PET-OMat-S (machine-learned potential) run on TaCu₂In in P4/mmm, No. 123 finished: E_form = 0.10 eV per atom
MACE-MPA-0 (machine-learned potential) run on SrTaB₄ in P6/mmm, No. 191 finished: E_form = -0.37 eV per atom
PBEsol run on MgPd₄Zn₂Ga in Amm2, No. 38 (remark: doubtful: it relaxed to a cell whose proportions differ from the given one's by over 8%) finished: E_form = -0.64 eV per atom
r2SCAN+rVV10 run on SnGe₆Se₃Te₄ in R3m, No. 160 finished: E_form = -0.12 eV per atom
r2SCAN run on YTi₂Ge₄ in Immm, No. 71 finished: E_form = -0.54 eV per atom
r2SCAN run on WPdNi₆ in P4/mmm, No. 123 finished: E_form = 0.00 eV per atom
optB86b-vdW run on Sr₂TiRuO₆ in Fm3̄m, No. 225 finished: E_form = -2.75 eV per atom
r2SCAN-L run on InGaCdO₄ in R3m, No. 160 (remark: doubtful: it includes the strain energy of another functional's geometry) finished: E_form = -1.68 eV per atom
PBEsol run on W₃Pt in Pm3̄n, No. 223 finished: E_form = -0.01 eV per atom
MS-PBEl run on Al₂SeS in P2₁/m, No. 11 (remark: doubtful: it includes the strain energy of another functional's geometry) finished: E_form = -0.82 eV per atom
r2SCAN run on CdCoOS in P4/nmm, No. 129 finished: E_form = -0.75 eV per atom
PBEsol run on Rb3SbTe4 in I-43m finished: E_form = -0.62 eV per atom